Calculations on ilmenite-type LiNbO3 [R-3] with sX-LDA yield a theoretical widest gap near the Fermi level of 5.434 eV and a theoretical gap between filled and empty levels of 5.434 eV. Experiment gives LiNbO3 (R3c) an optical gap of 3.78 eV.
Calculations on substitutional niobium on the tantalum site (site 2 of 2) in monoclinic SrTa2V2O11 [Cm] (1 out of 4) with HSE06 yield a theoretical widest gap near the Fermi level of 4.043 eV and a theoretical gap between filled and empty levels of 4.043 eV.